Simulation summary

gaseous AlCl2(hmds), name: (bis(trimethylsilyl)amido)dichloroaluminium | ωB97M-V//ωB97X-D3(BJ) | Al 3p share of the extra electron's orbital in the relaxed anion 36 % | Al 3s share of the extra electron's orbital in the relaxed anion 32 % | Cl 3p share of the extra electron's orbital in the relaxed anion 15 % | share of the extra electron's orbital in the relaxed anion that lies outside the free atoms' occupied shells 7 % | root-mean-square radius of the extra electron's orbital in the relaxed anion 2.0 Å